DFT (r2SCAN) run on NaAuC2 (P4/mmm), (110) surface, 5.3 Å film finished: IP = 5.65 eV
hybrid DFT (HSE06) run on In6PSb5 (C2, monoclinic), (100) face, 20.4 Å thick layer finished: IP = 4.90 eV
HISS+SOC run on HfBaAs2 (R-3m, rhombohedral), (11-20) face, 4.0 Å thick layer finished: IP = 4.39 eV
hybrid DFT (HSE06) run on zinc bromide (I-42d, tetragonal), (110) face, 6.1 Å thick layer finished: IP = 7.99 eV
r2SCAN+rVV10 run on Bi2CdBa2 (Cmc21, orthorhombic), (100) face, 7.5 Å thick layer finished: IP = 3.63 eV
revTPSS run on scotlandite (lead sulfite), (010) face, 10.6 Å thick layer finished: IP = 6.10 eV
DFT (r2SCAN) run on calcium metagermanate perovskite (Pnma, orthorhombic), (100) face, 5.3 Å thick layer finished: IP = 5.47 eV
hybrid DFT (HSE06) run on SnIn2SrO6 (R-3, rhombohedral), (11-20) face, 11.1 Å thick layer finished: IP = 7.41 eV